First-principles data

With r²SCAN, we obtain for rhombohedral ordered AlP$_{0.8}$Sb$_{0.2}$ (space group #160) (constrained to the Al$_5$As$_4$Sb lattice) a lowest optical phonon at the zone centre (negative if imaginary) of 57.16 cm⁻¹.
With PET-MAD-S 1.6 (machine-learned potential), we obtain for trigonal In$_2$Ga$_2$PAs$_3$ (space group #156) (under an applied pressure of 2 GPa) a lowest optical phonon at the zone centre (negative if imaginary) of 39.19 cm⁻¹.
With r²SCAN, we obtain for tetragonal Sc-Pt-Co compound ScPtCo$_2$ (space group #123) (under an applied pressure of 10 GPa) a lowest optical phonon at the zone centre (negative if imaginary) of 154.4 cm⁻¹.
Calculations on orthorhombic YInS$_3$ (yttrium indium sulfide) (space group #36) with rVV10 yield a lowest optical phonon at the zone centre (negative if imaginary) of 38.88 cm⁻¹.
Calculations on monoclinic Be$_2$ZnCdSe$_4$ (beryllium zinc cadmium selenide) (space group #7) with PBEsol yield a lowest optical phonon at the zone centre (negative if imaginary) of 50.75 cm⁻¹.
Calculations on cubic Mg-Sc-Ir-Cu compound MgScIrCu (space group #216) with HSE06 yield a lowest optical phonon at the zone centre (negative if imaginary) of 109.5 cm⁻¹.
Calculations on trigonal KCu$_3$S$_2$ (potassium copper sulfide) (space group #164) with PET-OMAD-S (machine-learned potential) yield a lowest optical phonon at the zone centre (negative if imaginary) of 52.99 cm⁻¹, a mean lattice thermal conductivity at 300 K of 0.895 W/(m K), a lattice thermal conductivity across the c axis at 300 K of 1.154 W/(m K), a lattice thermal conductivity along the c axis at 300 K of 0.377 W/(m K) and a mean lattice thermal conductivity at 300 K with a single isotope of each element of 0.898 W/(m K).
With PBEsol, we obtain for tetragonal Na$_4$Be$_4$AsP$_3$ (space group #107) a lowest optical phonon at the zone centre (negative if imaginary) of 134.8 cm⁻¹, a mean electronic relative permittivity of 7.750 and a long-wavelength refractive index (mean over directions) of 2.784.
Calculations on InGa4Sb5 (space group R3m) (+2.4% biaxial strain in the (0001) plane, other dimensions held) with CHGNet 0.3.0 (machine-learned potential) yield a lowest optical phonon at the zone centre (negative if imaginary) of 11.78 cm⁻¹.
With PBEsol, we obtain for tetragonal SrPd$_2$P$_4$ (strontium palladium phosphide) (space group #139) a lowest optical phonon at the zone centre (negative if imaginary) of 68.20 cm⁻¹.
Calculations on tetragonal CaAlAs (calcium aluminum arsenide) (space group #139) with optB86b-vdW yield a lowest optical phonon at the zone centre (negative if imaginary) of 60.11 cm⁻¹.
With HSE06, we obtain for monoclinic Cd$_3$Zn$_2$STe$_4$ (space group #8) (biaxially strained by -2.4% in the (010) plane) a lowest optical phonon at the zone centre (negative if imaginary) of 33.33 cm⁻¹.
Calculations on monoclinic Sb$_2$S$_3$ (space group #14) (biaxially strained by -1.6% in the (010) plane) with rVV10 yield a lowest optical phonon at the zone centre (negative if imaginary) of 24.62 cm⁻¹.
With r²SCAN, we obtain for monoclinic AgMgInS$_3$ (silver magnesium indium sulfide) (space group #8) a lowest optical phonon at the zone centre (negative if imaginary) of 39.73 cm⁻¹.
Calculations on orthorhombic ordered In$_{0.8}$Al$_{0.2}$N (space group #44) (+1.2% strain applied along the [010] axis) with r²SCAN yield a lowest optical phonon at the zone centre (negative if imaginary) of 82.48 cm⁻¹.
Calculations on Fr2LuAgBr6 (space group Fm-3m) with PBEsol yield a lowest optical phonon at the zone centre (negative if imaginary) of 20.28 cm⁻¹, a mean electronic relative permittivity of 3.924, a long-wavelength refractive index (mean over directions) of 1.981 and a birefringence (extraordinary less ordinary index) of 0.000.